Calculated properties

Crystal	Symmetry	experiment	Method	Remark	Result
Ti2AlC MAX phase	P63/mmc	-	revTPSS	the same as without the splitting, since it is a metal in revTPSS	frequency of the highest optical mode at Γ with LO–TO splitting 662 1/cm
antiferroelectric potassium cyanide	-	KCN (NaCl type, Fm-3m): bulk modulus = 14.3 GPa	LDA	-	B_0 22 GPa